Computed values

[r2SCAN+U] Sr2CoO4 [Cmce, No. 64]: K_0 = 117 GPa